First-principles data

compound  space group  method  magnetic moment [μB/atom]
CaN2  I4/mmm  DFT-r2SCAN  0.00
BaGa$_4$  I4/mmm  DFT-r2SCAN  0.00
Nb$_4$AlC$_2$  P6$_3$/mmc  DFT-r2SCAN  0.00
cubic calcium zirconium hexafluoride  -  DFT-r2SCAN  0.00
A15 Mo3Si  Pm-3n  DFT-r2SCAN  0.00
LiCu$_2$P$_2$  I4/mmm  DFT-r2SCAN  0.00
CsBaBi  F-43m  r²SCAN+rVV10  0.00
Hf$_2$Co$_{17}$  R$\bar{3}$m  DFT-r2SCAN  1.45